transition-state theory on HSE06-D3(BJ)//r2SCAN+rVV10 gives the reaction Ru(chd)(CO)2* + H2 → Ru(chd)(CO)(H2)* + CO on amorphous HfO2 with 6.7 OH/nm² after Ru(chd)(CO)3 → Ru(chd)(CO)2* + CO (A = 1.19 nm², P = 10 Pa) (remark: not checked against measurements; one patch of a glass that a learned potential made; with estimated vibrations) a log10 of the rate constant from the adsorbed state in s⁻¹ at 250 °C of -2.7.

transition-state theory on ωB97M-V//r2SCAN+rVV10 gives the reaction O-H* + Ru(tmm)(CO)3 → O-Ru(CO)3(tmm·H)* (Ru(tmm)(CO)3 = tricarbonyl(trimethylenemethane)ruthenium) at a full inhibitor layer of octylphosphonic acid (bound by OctPO3H2 + OH* → PC8H18O3* + H2O; 4.1 per nm²), less one molecule per cell, on amorphous SiO2 with 4.1 OH per nm² (1.45 nm² cell, gas at 10 Pa) (remark: not checked against measurements; an unconfirmed saddle; one patch of a glass that a learned potential made; the reference layer relaxed to a lower form; the slab has a lower form; with estimated vibrations) a log10 of the rate constant from the adsorbed state in s⁻¹ at 250 °C of -6.5.